First-principles data

We ran HSE12 on orthorhombic MoNbSe<sub>4</sub> in Pmma, No. 51 (remark: doubtful: it includes the strain energy of another functional's geometry) and found that its configurational energy (Pmmn ordering taken as zero) is 0.186 meV per atom.

When orthorhombic TeSeO<sub>4</sub> in Pmm2, No. 25 is calculated with B1WC (remark: doubtful: it includes the strain energy of another functional's geometry), the configurational energy (Pmmn ordering taken as zero) is 6.368 meV per atom.